Calculated properties

ωB97M(2)//PBE0-D3(BJ) predicts that the gas-phase reaction SiCl3N(C(CH3)(NCH(CH3)2))(CH(CH3)2) → SiCl3NHCH(CH3)2 + CH3CH(CH3)NCCH2 (remark: not checked against measurements) has a reaction enthalpy ΔrH at T = 298 K of 142.3 kJ mol⁻¹.
CCSD(T)//PBE0-D3(BJ) gives the gas-phase reaction Ir(C5Me5)(C2H4)2 + H2 → IrH(C2H4)2 + C5Me5H (remark: not checked against measurements) a reaction enthalpy ΔHr at T = 298 K of 217.5 kJ mol⁻¹.
CCSD(T)//ωB97X-D3(BJ) gives the formation of SiHCl2SiClF2 from SiHCl3 and SiF2 via gas-phase insertion an enthalpy change of the reaction at 298 K of -124.3 kJ mol⁻¹.
r2SCAN-D4//PBE0-D3(BJ) gives the gas-phase reaction Al(N(CH3)2)2Cp → AlCp + CH3N(CH3)N(CH3)CH3 (remark: not checked against measurements) a reaction enthalpy ΔrH at T = 298 K of 278.9 kJ mol⁻¹.